According to r2SCAN+rVV10, a 3-atom Al cluster on monolayer MoTe2 (lowest heaped or upright form) (remark: the program warned about an electronic state; the heaped form may be barely stable, or a saddle) has a shortest Al-Al distance within the cluster of 2.54 Å, a shortest distance to a surface Te atom of 2.75 Å, a net Bader charge on the cluster of 0.74 e, a net Hirshfeld spin moment on the cluster of 0.5 μB and an adhesion energy against the free cluster frozen in this shape (positive if bound) of 1.12 eV.
According to r2SCAN+rVV10, a 2-atom Al cluster on bare TaC(100) (lowest flat-lying form) has a shortest Al-Al distance within the cluster of 2.85 Å, a shortest distance to a surface C atom of 2.01 Å, a net Bader charge on the cluster of 1.15 e, a net Hirshfeld spin moment on the cluster of 0.0 μB and an adhesion energy against the free cluster frozen in this shape (positive if bound) of 5.63 eV.
At the r2SCAN+rVV10 level, Al_3 supported on β-Si3N4 (10-10) with 4.5 NH2 per nm² and 4.5 NH per nm² (energetically best arrangement flat on the substrate) (remark: the flat form isn't level) shows a shortest Al-Al distance within the cluster of 2.47 Å, a shortest distance to a surface N atom of 2.03 Å, a net Hirshfeld spin moment on the cluster of 0.8 μB and an adhesion energy against the free cluster frozen in this shape (positive if bound) of 2.59 eV.
According to r2SCAN+rVV10, a 4-atom Al cluster on bare TiC(100) (lowest flat-lying form) has a shortest Al-Al distance within the cluster of 2.59 Å, a shortest distance to a surface C atom of 1.99 Å, a net Hirshfeld spin moment on the cluster of 0.0 μB and an adhesion energy against the free cluster frozen in this shape (positive if bound) of 8.72 eV.